Simulation summary

A (100)-cut slab of HfAgZn (thickness ≈ 8 Å, indices referred to the ordered cell) was studied in PBEsol, where its density of states within about 0.2 eV of the Fermi level equals 0.839 states/eV per atom.
Within HSE06, NiVO₄ (C2/c) is found to have a largest spin moment on one atom of 0.938 μB.
Within GAM, Nb2Pt2S4Te3Se (P1) (remark: doubtful: it includes the strain energy of another functional's geometry) is found to have an energy of mixing from NbPtS2Se2 and NbPtS2Te2 in the Cm structure of -4.277 meV/atom.
Within PBEsol, a (001)-cut slab of RbNaCdO₂ (film thickness ~7 Å, plane indexed on the ordered lattice, K replacing the outermost Rb atoms) is found to have an electron affinity of 2.52 eV.
A (110) slab of MoNiCu₂ (P4mm) (d_slab = 3.7 Å) was studied in HSE12s, where its density of states within about 0.2 eV of the Fermi level equals 0.298 states/eV per atom.
A sheet of ZrPtSSe3 (Pm) (3 layers) was studied in HSE06+D3, where its theoretical smallest direct gap equals 1.002 eV and its hole mass (harmonic mean over directions) equals 0.484 m_e.
Within r2SCAN, the (11-20) surface of SrCoSeO6 (P312) (9.7 Å film) is found to have a theoretical band gap of 0.58 eV.
A (001) slab of α-CsReO₄ (d_slab = 11.0 Å) was studied in PBEsol, where its ionization potential equals 7.43 eV.
A (110) slab of MgTi₂Mo (P4/mmm) (d_slab = 4.5 Å) was studied in WC, where its work function equals 3.66 eV.
Within PBEsol, sulfur replacing antimony in Sc₄AsSbBi₂ (P2/m) (1/4 substitution) is found to have a density of states within about 0.4 eV of the Fermi level of 0.313 states/eV per atom.
Within MGGAC, Ga3NAsSb (Imm2) is found to have a density of states within about 0.2 eV of the Fermi level of 0.170 states/eV per atom.
A neutral oxygen-site vacancy (site 5 of 5) in Ba₂OsHO₆ (Cm) (30-site supercell) was studied in r2SCAN (remark: not the ground state), where its mean outward shift of the defect site's first shell of neighbours equals 0.057 Å and its largest shift of a host atom equals 1.835 Å.
Within SevenNet-l3i5 (machine-learned potential), the (100) surface of SrPdNiSb2 (P4/nmm) (4.5 Å film) is found to have a surface energy of 0.51 J/m².
Germanium replacing gallium in AgGaSTe (I2₁2₁2₁) (doped with 12.5% germanium) was studied in r2SCAN, where its theoretical widest gap near the Fermi level equals 0.523 eV and its theoretical gap between filled and empty levels equals 0.000 eV.
Within MS-B86bl, In₆GaBi (P4/mmm) is found to have a density of states within about 0.4 eV of the Fermi level of 0.448 states/eV per atom.
Within r2SCAN+SOC, a neutral gallium-site vacancy (next to 4 P) in Ga₄NP₂Sb (Pmm2) (32-site supercell) is found to have a density of states within about 0.4 eV of the Fermi level of 0.163 states/eV per atom.
Within r2SCAN+SOC, a (101̄1) slab of Au₄InGa₂ (R3̄m) (d_slab = 7.3 Å) (remark: doubtful: it includes the strain energy of another functional's geometry) is found to have a surface energy of 0.65 J/m².
A 2D sheet of MgSn₇O₈ (Amm2) (layer number N = 1) was studied in rev-vdW-DF2, where its mean distance to the nearest neighbour equals 2.159 Å, its height between the outermost atoms equals 2.409 Å, its lattice constant a equals 7.637 Å and its lattice constant b equals 7.680 Å.
Pd2AgS3 (P-3m1) was studied in r2SCAN, where its lattice constant a equals 7.026 Å and its lattice constant c equals 5.168 Å.
Within r2SCAN, niobium replacing tantalum in ZrTiTa₂Si₈ (C2) (1/6 substitution) is found to have a lattice constant a of 3.577 Å, a lattice constant b of 14.14 Å, a lattice constant c of 7.193 Å, a mean distance from the doped site to its 10 nearest neighbours of 2.716 Å and a change in volume per atom of 0.060 %.
Antimony replacing molybdenum in tetragonal BaMoO₄ (1/8 substitution) was studied in r2SCAN, where its substitution energy equals 6.34 eV.
A (110) slab of Mn₃Co₅Ni₂ (P4/mmm) (d_slab = 3.4 Å) was studied in PBEsol (remark: not the ground state), where its density of states within about 0.2 eV of the Fermi level equals 1.141 states/eV per atom, its spin polarisation near the Fermi level equals -42.24 % and its largest spin moment on one atom equals 3.676 μB.
Within PBEsol, a (110) slab of TaFe₄Al₃ (P4/mmm) (d_slab = 10.3 Å) is found to have a surface energy of 2.41 J/m².
WPd₅Cu₄ (P4/mmm) was studied in r2SCAN+SOC, where its density of states within about 0.2 eV of the Fermi level equals 0.559 states/eV per atom.